With r2SCAN, we obtain for Al3Au2Sr3 (Cmcm) a mean Bader charge on strontium atoms of 1.32 e, a mean Bader charge on gold atoms of -2.65 e and a mean Bader charge on aluminum atoms of 0.45 e. Calculations on Zn(O2)F2 (P2/c) with r2SCAN+rVV10 yield an effective mass of holes in the c direction of 12 m₀.